DFT results

compound, case, method, remark, ⁷¹Ga quadrupole coupling C_Q (eQV_zz/h) [MHz], η (EFG)
InGaZnO4 (amorphous), "Ga atom (bonded to 4 O; 3.72 Å from the defect) at interstitial H (charge -1; as a hydroxyl; nearest metals Ga at 2.6 Å, Zn at 2.6 Å, Zn at 2.7 Å, In at 3.0 Å and Ga at 3.2 Å)", r2SCAN, "such values missed their lab check; a learned potential made the glass; it may ionize in a larger cell; metals trap two of the electrons, and in HSE06 such forms are almost never as stable as charge +1; includes a lasting rearrangement of the glass", 22.6, 0.30